Simulation summary

bixbyite indium oxide, S on the O site (SO), charge +2, C1 symmetry by HSE06 at r2SCAN's lattice -> sulfur–oxygen bond distance in the defect center 1.656 angstrom
ZnO (zinc oxide), S–Na defect pair (SO–NaZn), charge +1, C1 symmetry by HSE06 at r2SCAN's lattice -> sulfur–oxygen bond distance in the defect center 1.696 angstrom